NaGaAs (sodium gallium arsenide) [C2/m, monoclinic] (-3% biaxial strain in the (001) plane) was studied in DFT-LDA, where its theoretical band gap equals 0.45 eV.
Within HSEsol, intermetallic AgAl4 [R-3m, rhombohedral] (+2% uniaxial strain along [11-20], other dimensions held) is found to have a theoretical band gap of 0.00 eV.
PbHgSeTe [P3m1, trigonal] was studied in hybrid DFT (HSE06), where its theoretical band gap equals 0.24 eV.
intermetallic TiRhPdAg [Pmmm, orthorhombic] (on the lattice of ZrRhPdAg) was studied in TPSS, where its theoretical band gap equals 0.00 eV.
Within r²SCAN+SOC, TiVGe4 [F222] is found to have a theoretical band gap of 0.00 eV.
Within HSE12, intermetallic HfNb4 [R-3m, rhombohedral] is found to have a theoretical band gap of 0.00 eV.
Within QSGW, ordered In0.25Al0.75N [P3m1, trigonal] (at 4 GPa) is found to have a theoretical band gap of 3.51 eV.
intermetallic VCu5 [Cmmm, orthorhombic] was studied in hybrid DFT (HSE06) (remark: not the ground state; doubtful: the cell isn't fully relaxed), where its theoretical band gap equals 0.00 eV.
intermetallic Hf3Ni2Cu [P4/mmm, tetragonal] was studied in LAK, where its theoretical band gap equals 0.00 eV.
Within HISS, ordered In0.25Al0.75Sb [Pmm2, orthorhombic] is found to have a theoretical band gap of 1.82 eV.
NbRuSi [P-6m2] (on the lattice of NbRuGe) was studied in SCAN, where its theoretical band gap equals 0.00 eV. In experiments on unstrained NbRuSi (TiFeSi type, oI36, Ima2), the band gap is 0 eV (a metal, no gap).
CaCuTeF [P4/nmm] was studied in HISS+SOC, where its theoretical band gap equals 2.80 eV.